Computed values

Crystal & System & Method & Remark & Result \\
\hline
SiO$_{2}$ (amorphous, free surface OH: 1.4 nm⁻²) & etch step (*O)3Si(OH) + H2O(g) + H2O(g) → (*O)2Si(OH)2 + *OH + H2O(g) (H2O breaking the Si-O back bond, with a second H2O as the proton's relay), reacting Si initially has O nearest neighbors at 1.62, 1.63, 1.65 and 1.66 Å and loses its bond to the one at 1.66 Å, 1.45 nm² cell & rev-vdW-DF2//r2SCAN+rVV10 & r2SCAN+rVV10 missed its lab check on barriers; one patch of a glass that a learned potential made; one site of one small amorphous model; the barrier may be largely the molecule's release from another site; the surface is metastable, as it has a lower form & intrinsic activation barrier (referenced to the adsorbed reactants) 0.39 eV; transition-state energy relative to the separated reactants -0.85 eV; E(TS) − E(adsorbed products) 1.08 eV; overall energy barrier (largest increase from any state to a subsequent one, including desorption) 0.46 eV \\
silicon (100) surface in the 2×1 reconstruction with one fluorine atom at each end of every dimer & etch step (*Si)2(*SiF)SiF + Cl2(g) → (*Si)2SiClF + *SiClF (Cl2 breaking the Si-Si dimer bond), computational cell spanning 1.18 nm² in the surface plane & HSE06-D3(BJ)//r2SCAN+rVV10 & r2SCAN+rVV10 missed its lab check on barriers; a lower path may exist; for an etchant aimed at that atom, though a free one may go elsewhere & intrinsic activation barrier (referenced to the adsorbed reactants) 0.54 eV; transition-state energy relative to the separated reactants 0.33 eV; overall energy barrier (largest rise from any state to a later one) 0.54 eV \\